## LaYMn2Os2P4 in C222
GGA-PBEsol results
remark: without LO-TO splitting
highest optical phonon frequency at Γ: 462 cm-1

## B-Ta2O5, at p = 6 GPa
GGA-PBEsol results
remark: without LO-TO splitting
highest optical phonon frequency at Γ: 957 cm-1

## body-centered cubic SF6, at p = 8 GPa
DFT-LDA results
remark: without LO-TO splitting
highest optical phonon frequency at Γ: 913 cm-1

## YIrP2 in I-4m2, constrained to the YNiP2 lattice
PET-OMat-S (machine-learned potential) results
remark: without LO-TO splitting
highest optical phonon frequency at Γ: 451 cm-1

## CaAu2Si2 in I4/mmm, constrained to the CaAu2Ge2 lattice
HSE06 hybrid DFT results
remark: without LO-TO splitting
highest optical phonon frequency at Γ: 378 cm-1

## Ba2HgAuAs2 in P-6m2
SevenNet-0 (machine-learned potential) results
remark: without LO-TO splitting
highest optical phonon frequency at Γ: 122 cm-1

## Pt6CdAg3 in Pm, biaxially strained by +0.75% in the (010) plane
r2SCAN meta-GGA results
remark: without LO-TO splitting
highest optical phonon frequency at Γ: 202 cm-1

## KRbCdZn2Se4 in Cm
GGA-PBEsol results
remark: without LO-TO splitting
highest optical phonon frequency at Γ: 230 cm-1

## Ba2Cd2Au4LiZn in C222
r2SCAN meta-GGA results
remark: without LO-TO splitting
highest optical phonon frequency at Γ: 252 cm-1

## VTaNbIr in F-43m
GGA-PBEsol results
remark: without LO-TO splitting
highest optical phonon frequency at Γ: 233 cm-1

## V2Sn3S7Se3 in P3m1
rVV10 results
remark: without LO-TO splitting
highest optical phonon frequency at Γ: 348 cm-1

## Cu2SiO3 in Cmc2_1, biaxially strained by +1.6% in the (100) plane
r2SCAN+D3(BJ) results
remark: without LO-TO splitting
highest optical phonon frequency at Γ: 1113 cm-1

## YSn in Cmcm
SevenNet-0 (machine-learned potential) results
remark: without LO-TO splitting
highest optical phonon frequency at Γ: 134 cm-1

## Zr2Pd2AlSb in I-42d
HSE06 hybrid DFT results
remark: without LO-TO splitting
highest optical phonon frequency at Γ: 299 cm-1

## Nb3Ir in Pm-3n, -0.5% biaxial strain in the (001) plane
MACE-MPA-0 (machine-learned potential) results
remark: without LO-TO splitting
highest optical phonon frequency at Γ: 248 cm-1

## RuAl2 in Fddd
DFT-LDA results
remark: without LO-TO splitting
highest optical phonon frequency at Γ: 476 cm-1